Within RPBE//rev-vdW-DF2, the reaction NH3* + I* → NH2* + HI* on Cu(111) (remark: not checked against measurements) is found to have a reaction energy at infinite separation of the adsorbed species of 2.15 eV.

Rh(cyclo-C(CH2)CHCHCHCH)* → Rh* + cyclo-C(CH2)CHCHCHCH* on Rh(211) was studied in r2SCAN+rVV10//rev-vdW-DF2 (remark: this method puts whole depositions too far uphill; the slab's lower magnetic state isn't used), where its reaction energy at infinite separation of the adsorbed species equals 0.17 eV.

The reaction SiMe2(nOct)(NMe2) → C12H28NSi* + H* (by C-H scission; SiMe2(nOct)(NMe2) = (dimethylamino)dimethyl(octyl)silane) on clean (0001) facet of Ru (A = 1.57 nm² per cell) was studied in RPBE//r2SCAN+rVV10 (remark: not checked against measurements), where its ΔE, separated reactants → adsorbed products, annealed surface equals 0.76 eV.

The reaction Al-O + H2O → Al-OH + H-O of one molecule with one Al-O bond in amorphous HfAl2O5 (at one 1.77 Å bond picked as typical, with the attacked Al bonded to 4 O, and the leaving O to 2 Al and 1 Hf at angles of 113° and 142° to the bond) was studied in rev-vdW-DF2 on r2SCAN+rVV10 geometries (remark: the same calculation in r2SCAN+rVV10 missed its lab check on reaction energies; a learned potential made the glass; other bonds change too; the search is unsure in glasses with a metal; the attacked bond doesn't fully break), where its energy of the product minus that of the free molecule plus the empty glass equals 0.50 eV.